Crystal & System & Method & Remark & Result \\
\hline
one O$_{2}$ molecule on monolayer h-BN (free-standing) with a bicyclic 10-atom pore, one H on each of its 8 edge atoms & after relaxation the defect differs on its two sides, one called upper & RPBE-D3(0) on r2SCAN+rVV10 geometries & r2SCAN+rVV10 missed its lab check on the few such cases measured; the molecule can also react with the sheet & adsorption energy in the physisorption well on the upper side, negative if bound -0.118 eV \\
adatom of fluorine on the (110)-oriented rhodium surface & fluorine coverage of 1.6 nm⁻², most stable position & r2SCAN+rVV10 on rescaled rev-vdW-DF2 geometries & the same calculation in rev-vdW-DF2 missed its lab check on pure metals & F adsorption energy, reference gaseous HF minus one-half H$_{2}$, negative = exothermic -0.37 eV \\